DFT results

Task: estimate the r2SCAN+rVV10 result for the reaction Si-Si + HCl → Si-Cl + H-Si of one molecule with one Si-Si bond in amorphous Si44O66 cell representing SiOₓ at x = 1.5 (at one 2.38 Å bond picked for a low transition state, with the attacked Si bonded to 3 O and 1 Si, and the leaving Si to 2 O and 2 Si at angles of 108°, 108° and 115° to the bond, in the product) (remark: the glass is a bond-switching model).
Answer: r(Si_attacked···Si_leaving) 3.52 Å, distance from the molecule-derived Cl to the attacked Si site 2.05 Å, internuclear distance r from the transferred H to the Cl of the attacking molecule 2.74 Å and distance d(Si–H) between the leaving and transferred atoms 1.46 Å

Q: What does r2SCAN+rVV10 give for the reaction Si-Si + HCl → Si-Cl + H-Si of one molecule with one Si-Si bond in amorphous Si40O70 cell representing SiOₓ at x = 1.75 (typical 2.34 Å Si–Si bond, attacked Si bonded to 3 O and 1 Si, leaving Si to 3 O and 1 Si at angles 102°, 115°, 120° to the bond, in the product) (remark: the glass is a bond-switching model)?
A: The r(Si_attacked···Si_leaving) is 3.66 Å, the distance from the molecule-derived Cl to the attacked Si site is 2.04 Å, the internuclear distance r from the transferred H to the Cl of the attacking molecule is 2.80 Å and the distance d(Si–H) between the leaving and transferred atoms is 1.45 Å.